DFT results

At the RPBE level, HfO2 [P2_1/c] (monoclinic baddeleyite phase, a < b < c, β = 100°, strained along the (100) normal, all other strain components zero) (remark: past the peak, where the crystal may have given way) shows a true tensile stress (at 8.2% tensile strain) of 10.4 GPa.
According to RPBE, W [Im-3m] (in tension along [110], other stresses relaxed) has a true tensile stress (at 1% tensile strain) of 3.72 GPa, a true tensile stress (at 2.5% tensile strain) of 8.97 GPa, a true tensile stress (at 5% tensile strain) of 17.2 GPa, a true tensile stress (at 7.5% tensile strain) of 24.3 GPa, a true tensile stress (at 10% tensile strain) of 29.9 GPa and a true tensile stress (at 12.5% tensile strain) of 34.1 GPa.
At the RPBE level, Ge [Fd-3m] (in uniaxial strain normal to (111), lateral lattice held) shows a true tensile stress (at 1.2% tensile strain) of 1.45 GPa, a true tensile stress (at 3% tensile strain) of 3.42 GPa, a true tensile stress (at 6% tensile strain) of 6.24 GPa, a true tensile stress (at 9% tensile strain) of 8.36 GPa, a true tensile stress (at 12% tensile strain) of 9.79 GPa and a true tensile stress (at 15% tensile strain) of 10.6 GPa.
According to r2SCAN, GaN [P63mc] (wurtzite structure, under a constant hydrostatic tension of 2 GPa, in tension along [0001], other stresses relaxed, stress and strain counted from the hydrostatic state) has a true tensile stress (at 1% tensile strain) of 3.61 GPa, a true tensile stress (at 2.5% tensile strain) of 8.89 GPa, a true tensile stress (at 5% tensile strain) of 17.0 GPa, a true tensile stress (at 7.5% tensile strain) of 24.0 GPa, a true tensile stress (at 10% tensile strain) of 29.3 GPa and a true tensile stress (at 12.5% tensile strain) of 32.0 GPa.
According to r2SCAN, PtAl2 [Fm-3m] (CaF2-type, under uniaxial tensile stress along [111]) has a true tensile stress (at 15% tensile strain) of 13.9 GPa.
At the PBEsol level, GaAs [F-43m] (uniaxial tension along [100] superimposed on a constant hydrostatic pressure of 4 GPa, other stress components relaxed, stress and strain relative to the hydrostatic state) shows a true tensile stress (at 28.7% tensile strain) of 20.0 GPa and a true tensile stress (at 30% tensile strain) of 19.3 GPa.
At the PBEsol level, TiN [Fm-3m] (uniaxial tension along [111] superimposed on a constant hydrostatic pressure of 4 GPa, other stress components relaxed, stress and strain relative to the hydrostatic state) (remark: past the first instability in r2SCAN) shows a true tensile stress (at 32.5% tensile strain) of 106.2 GPa, a true tensile stress (at 35% tensile strain) of 109.7 GPa, a true tensile stress (at 37.5% tensile strain) of 112.5 GPa, a true tensile stress (at 40% tensile strain) of 114.2 GPa, a true tensile stress (at 42.5% tensile strain) of 114.7 GPa and a true tensile stress (at 45% tensile strain) of 113.5 GPa.
At the RPBE level, MoSi2 [I4/mmm] (C11b structure, uniaxial tension along [110], all other stress components relaxed) shows a true tensile stress (at 1% tensile strain) of 3.94 GPa, a true tensile stress (at 2.5% tensile strain) of 9.37 GPa, a true tensile stress (at 5% tensile strain) of 17.1 GPa, a true tensile stress (at 7.5% tensile strain) of 23.3 GPa and a true tensile stress (at 10% tensile strain) of 28.1 GPa.